DD-PBE0 run on oxygen vacancy in low-density amorphous InGaZnO4 (5.24 g/cm³), 168-atom model no. 3 (remark: a learned potential made the glass; not checked against measurements; corrected for the glass's own relaxation) finished: E_m (long-range, from the deepest site), q = +2 = 1.86 eV